Simulation summary

Crystal & Case & Theory & Remark & Result \\
\hline
CHNHC* → CNHC* + H* on Ni(111) & - & rev-vdW-DF2 & - & C-H separation at the saddle point for the dissociating bond 1.74 angstrom; rigid-slab imaginary frequency at the first-order saddle point, given as a positive number 769 1/cm; net Bader charge of the adsorbate at the transition state -0.72 e; ZPE(TS) − ZPE(reactant state) -0.15 eV \\
amorphous oxide of In and Zn in the atomic ratio 1:5 & O atom (of a hydroxyl; neighbours Zn at 2.01 Å (which has 4 O), Zn at 2.08 Å (5 O), In at 2.25 Å (5 O); H at 0.991 Å; 0.99 Å from the defect) at interstitial H (charge +1; as a hydroxyl; nearest metals Zn at 2.4 Å, In at 2.8 Å, Zn at 2.8 Å, Zn at 2.8 Å and In at 2.9 Å) & HSE06 ΔSCF on r²SCAN geometries & a learned potential made the glass; includes a lasting rearrangement of the glass; without the cell's charged background, about 0.2 eV higher per unit of positive charge & E_B(O 1s) − ⟨E_B(O 1s, defect-free film)⟩ 1.44 eV \\